When carbon at the aluminum position (C<sub>Al</sub>) in YAG (YAG) (Ia-3d, no. 230) (on the 24d site with 4 O neighbours at a mean 1.77 Å) is calculated with r2SCAN with HSE06 band edges (remark: the host's gap may be too narrow; this method missed its lab check), the transition level above valence band (+1/-1) is 4.98 eV and the transition level below conduction band (+1/-1) is 1.28 eV. We ran DD-r2SCAN on Ag on Si's site in diamond cubic Si (Fd-3m) (in its lowest form at each charge) (remark: the spin is unsure) and found that its transition level above valence band (-1/-2) is 1.10 eV, its pressure coefficient of the transition level's height above the valence band (-1/-2) is 5 meV/GPa and its pressure coefficient of the transition level's depth below the conduction band (-1/-2) is -22 meV/GPa. We ran dielectric-dependent range-separated hybrid r2SCAN on Se on Te's site in free-standing monolayer 2H-MoTe2 (remark: the defect holds the carrier little better than the perfect sheet does; such values missed their lab check) and found that its transition level above valence band (0/-1) is 1.89 eV, its transition level below conduction band (0/-1) is 0.01 eV and its transition level relative to the vacuum level (0/-1) is -3.51 eV. We ran HSE06 on bismuth at the silicon position (Bi<sub>Si</sub>) in quartz (silica) (P3<sub>2</sub>21, no. 154) (in its lowest form at each charge) (remark: not checked against measurements) and found that its transition level above valence band (+1/0) is 2.04 eV, its pressure coefficient of the transition level's height above the valence band (+1/0) is 109 meV/GPa and its pressure coefficient of the transition level's depth below the conduction band (+1/0) is -4 meV/GPa.